DFT results

compound; space group; theory; result; experiment
Ba4Ti3TaO12; P4/mmm; DFT-r2SCAN; "volumetric mass density 6.78 g/cc; energy relative to the most stable decomposition products 4 meV/atom; atomization energy per atom 6.59 eV/atom; D(EF) 0.22 per eV per atom"; -
BaTa3Zn5; P-6m2; DFT-r2SCAN; "volumetric mass density 9.18 g/cc; energy relative to the most stable decomposition products 46 meV/atom; D(EF) 0.51 per eV per atom"; -
calcium metasilicate (CaSiO3); R-3; DFT-r2SCAN; "volumetric mass density 2.91 g/cc; energy relative to the most stable decomposition products 61 meV/atom; atomization energy per atom 6.27 eV/atom"; CaSiO3 (wollastonite, P-1): density 2.9 g/cm³ (specific gravity)
In2AlAsP2; P2; r2SCAN+rVV10; "volumetric mass density 4.46 g/cc; energy relative to the most stable decomposition products 17 meV/atom; atomization energy per atom 3.66 eV/atom"; -
SrCo2GeO6; P-1; r2SCAN+U; "volumetric mass density 5.05 g/cc; energy relative to the most stable decomposition products 44 meV/atom"; -
In2SbSe5; P3m1; r2SCAN+rVV10; "volumetric mass density 5.86 g/cc; energy relative to the most stable decomposition products 26 meV/atom; atomization energy per atom 3.19 eV/atom"; -
CuZnNiO3; C2; r2SCAN+U; "volumetric mass density 6.81 g/cc; energy relative to the most stable decomposition products 74 meV/atom"; -
CaSiAs2S6; P21; DFT-r2SCAN; "volumetric mass density 2.70 g/cc; energy relative to the most stable decomposition products 59 meV/atom; atomization energy per atom 3.78 eV/atom"; -
IrAsP; P21/c; DFT-r2SCAN; "volumetric mass density 10.03 g/cc; energy relative to the most stable decomposition products -25 meV/atom; atomization energy per atom 5.17 eV/atom"; -
Mg3HfO5; Pc; DFT-r2SCAN; "volumetric mass density 5.79 g/cc; atomization energy per atom 6.05 eV/atom"; -
Ag2HfGeO5; Pna21; DFT-r2SCAN; "volumetric mass density 7.60 g/cc; energy relative to the most stable decomposition products 42 meV/atom; atomization energy per atom 5.25 eV/atom"; -
VRh; P4/mmm; DFT-r2SCAN; "volumetric mass density 9.53 g/cc; energy relative to the most stable decomposition products 43 meV/atom; atomization energy per atom 5.46 eV/atom; D(EF) 1.04 per eV per atom"; -